Crystal  Space group  Case  Functional  Adsorption energy of the undissociated H2 molecule with the r²SCAN meta-GGA [eV]
thortveitite-type zinc pyrophosphate (110)  -  -  r²SCAN  -0.12
Hf3NiGe3  C2/m  (20-1) surface  r²SCAN  -0.54